First-principles data

According to PBEsol+DMFT, VCrFe2 in F-43m has a long-time d-shell moment in the paramagnet (maximum over sites) of 1.351 Bohr magnetons and a largest instantaneous d-shell magnetic moment of 2.138 Bohr magnetons.